Relaxed structures from a DFT study of Sb on P's site at the P core of the 30° Shockley partial in InP (F-43m)

They can include metastable forms and reference structures, such as a clean host or a free molecule. Learned potentials proposed many of the starting structures, and made any amorphous part.

The defect in the dipole's cell (In288P287Sb), relaxed in r2SCAN:
576
Lattice="22.3452 -20.4671 0.9988 21.172 20.4671 -0.9253 0 0 16.707" pbc="T T T"
P 13.006 9.798 -0.408
In 27.551 7.214 -0.257
P 27.513 9.77 -0.257
In 15.436 10.636 -0.276
In 29.908 10.636 -0.342
P 17.902 6.394 -0.229
P 25.144 6.372 -0.197
In 20.32 7.231 -0.194
P 20.287 9.786 -0.207
In 22.7 10.63 -0.203
P 15.465 13.196 -0.249
P 22.698 13.187 -0.162
In 17.889 14.044 -0.172
In 25.103 14.038 -0.198
In 25.221 3.817 -0.137
P 17.961 16.601 -0.077
P 25.132 16.595 -0.111
In 20.383 17.47 -0.055
In 15.885 0.445 0.011
In 22.946 0.414 0.021
P 13.546 -0.465 0.1
In 27.997 -2.98 0.234
In 13.534 -3.026 0.297
P 30.529 -7.227 0.391
P 32.974 -3.741 0.368
In 11.185 -6.59 0.468
In 32.948 -6.32 0.483
P 11.219 -4.078 0.476
P 8.738 -7.29 0.622
In 6.35 -2.993 0.751
In 35.414 -2.928 0.849
P 6.375 -0.422 0.869
In 4.035 0.466 0.975
P 42.954 -0.439 1.102
In 40.561 0.425 1.169
P 4.399 3.002 1.247
P 35.616 -0.396 1.281
In 6.844 3.853 1.298
P 6.917 6.406 1.418
In 35.925 3.882 1.519
P 35.97 6.433 1.559
In 9.36 7.21 1.616
Sb 9.982 -0.599 1.728
P 11.939 2.983 1.725
P 33.52 3.125 1.689
In 31.147 7.283 1.703
P 31.131 9.829 1.731
In 11.795 10.677 1.664
In 14.344 3.877 1.843
P 14.262 6.422 1.763
P 28.763 6.383 1.827
P 16.661 9.802 1.823
In 26.304 10.609 1.839
In 28.828 3.823 1.888
P 21.525 6.375 1.903
In 16.688 7.249 1.85
In 23.936 7.217 1.893
P 23.897 9.772 1.883
In 19.081 10.642 1.88
P 19.093 13.198 1.92
P 26.284 13.161 1.878
In 21.507 14.048 1.937
P 31.262 -0.455 1.977
P 19.189 2.977 1.951
P 26.429 2.968 1.956
In 21.601 3.821 1.967
P 21.562 16.605 2.031
In 23.972 17.473 2.001
P 24.179 -0.442 2.107
In 19.356 0.428 2.128
In 26.579 0.414 2.07
P 16.956 -0.424 2.175
In 12.455 0.512 2.167
P 19.526 -17.483 2.3
In 21.931 -16.618 2.253
P 22.005 -14.06 2.337
In 24.419 -13.208 2.343
In 21.995 -6.392 2.338
P 21.929 -3.837 2.26
In 17.104 -2.978 2.295
In 24.343 -2.992 2.268
In 33.506 0.659 2.332
In 17.199 -13.194 2.399
P 17.202 -10.639 2.426
P 24.444 -10.649 2.372
In 19.609 -9.793 2.376
In 26.864 -9.802 2.416
P 19.584 -7.237 2.356
P 26.855 -7.245 2.384
In 14.751 -6.406 2.445
P 14.709 -3.847 2.401
P 29.232 -3.838 2.355
In 31.652 -2.951 2.393
In 29.278 -6.394 2.459
In 9.952 -3.276 2.528
P 31.727 -10.682 2.561
In 12.377 -9.828 2.565
P 12.358 -7.279 2.604
P 34.162 -7.216 2.599
In 7.511 -6.478 2.722
In 36.597 -6.397 2.827
P 7.521 -3.935 2.79
P 36.656 -3.839 2.92
In 7.651 0.517 2.896
In 39.102 -3.008 3.018
P 2.967 -0.434 3.1
P 39.366 -0.46 3.239
In 0.578 0.436 3.162
In 36.976 0.372 3.35
P 8.096 2.994 3.4
P 37.097 2.956 3.572
In 10.587 3.725 3.746
P 10.581 6.313 3.729
In 34.775 7.262 3.664
In 32.38 3.984 3.806
P 32.345 6.512 3.795
In 12.999 7.22 3.835
P 13.005 9.792 3.773
In 29.926 10.647 3.835
In 27.558 7.231 3.917
P 27.523 9.787 3.919
In 15.431 10.641 3.902
P 15.454 13.203 3.929
P 15.542 2.977 3.969
P 30.036 2.966 3.963
In 17.967 3.825 4.027
In 25.221 3.821 4.037
P 17.894 6.381 3.951
P 25.152 6.377 3.978
In 20.314 7.226 3.987
P 20.287 9.783 3.97
In 22.701 10.632 3.976
P 22.709 13.191 4.015
In 17.879 14.043 4.011
In 25.118 14.046 3.982
In 30.123 0.386 4.106
P 22.819 2.97 4.062
P 17.94 16.6 4.114
P 25.175 16.609 4.065
In 20.36 17.465 4.128
P 27.733 -0.452 4.196
P 20.589 -0.437 4.204
In 22.982 0.419 4.186
P 23.125 -17.473 4.339
In 25.544 -16.608 4.343
In 20.722 -2.989 4.344
In 15.721 0.433 4.255
In 18.314 -16.629 4.397
P 25.626 -14.052 4.436
In 20.795 -13.209 4.431
P 23.208 -7.242 4.434
In 18.378 -6.395 4.447
P 18.32 -3.84 4.376
P 25.564 -3.846 4.376
In 27.984 -2.994 4.418
P 13.295 -0.427 4.398
P 18.389 -14.066 4.473
In 28.049 -13.2 4.501
P 20.813 -10.649 4.462
P 28.089 -10.64 4.517
In 16.002 -9.801 4.526
In 23.226 -9.8 4.457
P 15.976 -7.248 4.516
In 25.627 -6.4 4.461
P 32.988 -3.729 4.542
In 13.49 -2.986 4.471
P 13.604 -10.662 4.621
In 30.518 -9.793 4.629
P 30.532 -7.221 4.567
In 11.13 -6.403 4.689
In 32.952 -6.311 4.658
P 11.09 -3.821 4.725
P 8.734 -7.268 4.801
In 6.419 -3.015 4.916
In 35.454 -2.971 5.02
P 6.666 -0.447 5.052
In 33.593 0.651 5.13
In 4.242 0.436 5.163
P 42.876 -0.442 5.293
In 40.486 0.428 5.372
P 4.43 2.991 5.421
P 35.838 -0.474 5.483
In 6.859 3.854 5.486
P 6.923 6.408 5.596
In 35.952 3.89 5.677
P 35.979 6.438 5.74
In 9.362 7.213 5.786
In 11.794 10.679 5.84
P 11.84 2.889 5.923
P 33.565 3.102 5.862
P 14.23 6.361 5.943
In 31.141 7.291 5.903
P 31.13 9.834 5.916
In 14.277 3.796 6.027
In 28.816 3.829 6.03
P 28.758 6.388 6
In 16.658 7.218 6.025
P 16.648 9.778 5.997
In 26.311 10.619 6.016
P 19.2 2.977 6.127
P 26.42 2.969 6.13
In 21.611 3.824 6.143
P 21.531 6.378 6.079
In 23.942 7.221 6.066
P 23.903 9.777 6.06
In 19.07 10.626 6.056
P 19.09 13.184 6.093
P 26.298 13.174 6.06
In 21.504 14.042 6.109
P 31.47 -0.383 6.18
P 21.564 16.601 6.197
In 23.972 17.474 6.165
P 17.003 -0.439 6.298
P 24.152 -0.446 6.299
In 19.39 0.429 6.274
In 26.542 0.415 6.27
In 21.917 -16.614 6.432
P 21.927 -3.839 6.446
P 19.509 -17.48 6.477
P 21.999 -14.056 6.514
In 24.412 -13.197 6.522
P 24.445 -10.64 6.548
P 19.583 -7.237 6.54
In 21.994 -6.394 6.519
P 14.719 -3.86 6.535
P 29.259 -3.815 6.529
In 17.112 -2.993 6.456
In 24.34 -2.995 6.45
In 17.207 -13.191 6.575
P 17.204 -10.637 6.61
In 19.612 -9.793 6.556
In 26.867 -9.793 6.597
P 26.865 -7.233 6.561
In 14.765 -6.416 6.606
In 29.29 -6.377 6.635
In 31.681 -2.907 6.568
In 12.112 0.408 6.564
P 31.728 -10.68 6.736
In 12.381 -9.845 6.708
P 12.374 -7.301 6.713
P 34.159 -7.216 6.776
In 7.528 -6.457 6.908
In 9.925 -3.111 6.922
In 36.593 -6.401 7.018
P 7.525 -3.907 7.004
P 36.643 -3.845 7.128
In 39.081 -2.994 7.208
P 2.975 -0.43 7.211
In 7.673 0.456 7.248
In 0.586 0.439 7.288
P 39.305 -0.442 7.461
In 36.914 0.451 7.605
P 8.084 2.975 7.584
P 9.929 -0.629 7.736
P 37.098 3.005 7.762
In 34.765 7.268 7.842
In 10.558 3.748 7.94
P 10.573 6.326 7.906
P 13.004 9.79 7.947
In 32.365 3.899 7.954
P 32.354 6.453 7.963
In 12.996 7.218 8.009
In 29.91 10.639 8.014
P 15.558 2.976 8.138
P 29.999 2.999 8.128
P 17.896 6.388 8.124
In 27.552 7.217 8.098
P 20.284 9.783 8.147
P 27.515 9.774 8.098
In 15.433 10.631 8.078
P 15.463 13.191 8.105
In 30.179 0.452 8.21
P 22.818 2.968 8.243
In 17.972 3.837 8.195
In 25.224 3.819 8.217
P 25.145 6.374 8.158
In 20.315 7.228 8.161
In 22.698 10.628 8.151
P 22.698 13.185 8.192
In 17.887 14.041 8.183
In 25.104 14.034 8.158
P 25.127 16.59 8.243
P 27.786 -0.436 8.342
P 17.957 16.598 8.278
In 20.378 17.468 8.302
P 20.553 -0.434 8.396
In 15.865 0.443 8.386
In 22.954 0.416 8.378
P 23.128 -17.473 8.508
In 25.548 -16.609 8.508
In 20.71 -2.986 8.523
P 13.528 -0.484 8.488
In 18.326 -16.619 8.584
P 25.627 -14.052 8.605
In 20.798 -13.205 8.611
P 20.819 -10.646 8.64
In 23.231 -9.797 8.636
P 23.216 -7.24 8.611
In 18.369 -6.393 8.628
In 25.634 -6.393 8.637
P 18.304 -3.837 8.56
P 25.577 -3.837 8.551
In 13.553 -3.04 8.645
In 27.998 -2.98 8.587
P 18.393 -14.059 8.654
In 28.052 -13.207 8.68
P 28.088 -10.645 8.696
In 15.988 -9.8 8.704
P 15.962 -7.243 8.699
P 30.528 -7.225 8.745
P 32.973 -3.741 8.721
P 13.582 -10.644 8.803
In 30.516 -9.798 8.805
In 11.179 -6.575 8.839
In 32.947 -6.319 8.837
P 11.23 -4.058 8.849
P 8.738 -7.285 8.977
In 6.343 -3.007 9.099
In 35.413 -2.928 9.203
P 6.386 -0.443 9.237
In 4.052 0.473 9.355
P 42.943 -0.441 9.46
In 40.553 0.425 9.524
P 35.615 -0.397 9.633
P 4.403 3.007 9.605
In 6.857 3.836 9.668
P 6.919 6.393 9.779
In 35.926 3.879 9.873
P 35.973 6.429 9.913
P 9.974 -0.64 9.982
P 33.52 3.124 10.043
In 9.358 7.21 9.97
In 11.794 10.674 10.017
P 11.893 2.922 10.067
P 14.245 6.383 10.115
In 31.148 7.284 10.057
P 31.132 9.83 10.086
In 14.305 3.827 10.194
In 28.829 3.825 10.241
P 28.764 6.385 10.181
In 16.67 7.229 10.203
In 23.939 7.223 10.246
P 16.653 9.786 10.177
P 23.905 9.78 10.236
In 19.074 10.633 10.234
In 26.313 10.626 10.193
P 26.306 13.182 10.231
P 31.262 -0.455 10.331
P 19.188 2.976 10.303
P 26.43 2.969 10.31
In 21.601 3.823 10.319
P 21.527 6.378 10.255
P 19.09 13.19 10.274
In 21.504 14.044 10.29
In 26.583 0.416 10.424
P 21.56 16.601 10.384
In 23.97 17.468 10.357
P 16.959 -0.429 10.529
P 24.184 -0.442 10.462
In 12.246 0.409 10.485
In 19.357 0.428 10.482
In 21.928 -16.617 10.609
P 21.933 -3.838 10.616
In 17.108 -2.983 10.649
In 24.345 -2.992 10.623
P 19.524 -17.482 10.655
P 22.002 -14.059 10.692
In 24.416 -13.207 10.699
P 24.443 -10.648 10.727
In 19.611 -9.795 10.73
P 19.587 -7.239 10.712
P 26.854 -7.243 10.739
In 21.998 -6.393 10.693
P 29.231 -3.838 10.709
In 31.651 -2.951 10.746
In 33.506 0.658 10.686
In 17.2 -13.195 10.752
P 17.204 -10.64 10.781
In 26.862 -9.801 10.775
In 14.757 -6.41 10.799
In 29.277 -6.394 10.814
P 14.716 -3.853 10.757
In 9.963 -3.108 10.827
P 31.726 -10.683 10.914
In 12.379 -9.832 10.917
P 12.365 -7.283 10.956
P 34.161 -7.218 10.952
In 7.533 -6.436 11.074
P 7.558 -3.884 11.136
In 36.595 -6.399 11.181
In 7.819 0.43 11.163
P 36.654 -3.841 11.273
In 39.099 -3.01 11.373
P 2.954 -0.439 11.451
In 0.569 0.438 11.515
P 39.36 -0.461 11.593
In 36.972 0.371 11.705
P 8.137 2.93 11.738
P 37.096 2.955 11.927
In 34.777 7.259 12.017
In 10.596 3.731 12.096
P 10.585 6.314 12.08
P 32.346 6.512 12.148
P 13.005 9.789 12.124
In 32.38 3.983 12.159
In 13.002 7.216 12.185
In 29.926 10.655 12.186
P 15.533 2.973 12.319
P 30.036 2.966 12.317
P 17.891 6.377 12.303
P 25.153 6.38 12.331
In 20.311 7.224 12.339
In 27.558 7.236 12.27
P 20.287 9.781 12.323
P 27.525 9.792 12.273
In 15.431 10.638 12.254
In 22.701 10.633 12.328
P 15.453 13.2 12.282
In 25.123 14.05 12.333
P 22.819 2.971 12.414
In 17.96 3.82 12.376
In 25.222 3.823 12.389
P 22.713 13.192 12.367
In 17.878 14.042 12.364
P 25.184 16.611 12.416
In 22.985 0.42 12.539
In 30.124 0.386 12.46
P 17.939 16.598 12.467
In 20.358 17.464 12.481
P 27.734 -0.452 12.551
P 20.593 -0.438 12.554
In 15.678 0.428 12.576
P 23.126 -17.472 12.694
In 25.547 -16.609 12.7
P 18.32 -3.842 12.732
P 25.565 -3.845 12.731
In 20.723 -2.989 12.698
P 13.247 -0.442 12.694
In 18.312 -16.629 12.752
P 18.387 -14.066 12.829
P 25.626 -14.052 12.791
In 20.793 -13.208 12.786
P 20.812 -10.648 12.818
In 23.225 -9.799 12.812
P 23.208 -7.242 12.79
In 18.38 -6.396 12.801
In 25.626 -6.399 12.816
In 13.482 -2.995 12.823
In 27.984 -2.994 12.772
In 28.051 -13.206 12.858
P 28.089 -10.644 12.872
In 16.003 -9.801 12.88
P 15.978 -7.248 12.872
P 30.532 -7.222 12.921
P 32.987 -3.73 12.895
P 13.607 -10.666 12.972
In 30.518 -9.795 12.983
In 11.121 -6.381 13.014
In 32.951 -6.312 13.011
P 11.07 -3.795 13.022
P 8.732 -7.258 13.154
In 6.425 -2.997 13.265
P 6.699 -0.435 13.339
In 35.453 -2.971 13.374
In 4.265 0.434 13.482
In 33.592 0.652 13.485
P 42.867 -0.443 13.643
In 40.48 0.429 13.725
P 35.836 -0.474 13.839
P 4.443 2.986 13.771
In 6.885 3.818 13.824
P 6.933 6.381 13.94
In 35.951 3.891 14.032
P 35.979 6.439 14.095
In 9.365 7.208 14.14
P 33.564 3.102 14.216
In 11.794 10.678 14.191
P 11.858 2.903 14.269
P 14.236 6.369 14.296
In 31.14 7.293 14.254
P 16.651 9.782 14.349
P 31.129 9.836 14.265
In 14.288 3.807 14.384
In 28.816 3.829 14.382
P 21.531 6.378 14.43
P 28.757 6.388 14.352
In 16.664 7.223 14.378
In 23.942 7.221 14.419
P 23.903 9.777 14.412
In 19.073 10.629 14.408
In 26.311 10.619 14.37
P 19.093 13.186 14.445
P 26.297 13.174 14.414
P 31.47 -0.383 14.535
P 19.198 2.978 14.476
P 26.419 2.969 14.482
In 21.609 3.824 14.494
In 21.506 14.044 14.46
P 21.569 16.602 14.548
In 23.977 17.475 14.513
P 16.99 -0.436 14.617
In 19.38 0.428 14.614
In 26.541 0.415 14.624
P 24.152 -0.445 14.653
P 19.508 -17.48 14.83
In 21.916 -16.614 14.785
P 21.926 -3.839 14.801
In 17.101 -2.988 14.806
In 24.339 -2.994 14.805
P 21.998 -14.056 14.868
In 17.206 -13.19 14.93
In 24.411 -13.197 14.875
P 24.445 -10.64 14.902
In 19.611 -9.792 14.911
In 26.866 -9.793 14.949
P 19.582 -7.236 14.896
P 26.865 -7.233 14.914
In 21.993 -6.393 14.874
P 14.706 -3.853 14.893
P 29.259 -3.816 14.883
In 31.681 -2.907 14.923
In 12.121 0.413 14.86
P 17.204 -10.636 14.966
P 12.368 -7.296 15.039
In 14.759 -6.411 14.957
In 29.29 -6.377 14.989
P 31.729 -10.685 15.088
In 12.38 -9.842 15.051
P 34.159 -7.216 15.128
In 9.928 -3.127 15.235
In 7.524 -6.45 15.264
In 36.593 -6.401 15.37
P 7.522 -3.902 15.357
P 36.643 -3.845 15.481
P 2.978 -0.428 15.531
In 39.081 -2.994 15.561
In 0.589 0.439 15.629
In 7.663 0.457 15.557
P 39.305 -0.442 15.817
P 9.938 -0.628 15.879
P 8.098 2.969 15.943
In 36.914 0.451 15.959
P 37.098 3.006 16.116
In 34.762 7.274 16.195
In 10.577 3.746 16.291
In 32.365 3.901 16.307
P 10.58 6.326 16.261
P 32.353 6.454 16.315
In 13.001 7.227 16.36
P 15.567 2.983 16.493
P 29.999 2.999 16.481
In 17.98 3.842 16.547
In 30.178 0.452 16.563
P 22.815 2.967 16.596
P 20.542 -0.432 16.742
P 27.785 -0.435 16.696
P 23.132 -17.473 16.857
In 18.326 -16.619 16.937
In 25.553 -16.611 16.855
P 18.296 -3.832 16.909
P 25.577 -3.837 16.905
In 20.703 -2.984 16.875
P 18.392 -14.058 17.008
P 25.629 -14.054 16.954
In 20.798 -13.204 16.965
In 28.056 -13.212 17.018
P 20.818 -10.646 16.994
P 28.09 -10.649 17.043
In 23.231 -9.796 16.99
P 23.215 -7.239 16.965
In 18.363 -6.389 16.981
In 25.633 -6.393 16.99
In 15.985 -9.796 17.058
P 15.955 -7.238 17.052
P 13.577 -10.636 17.152
In 30.517 -9.799 17.157
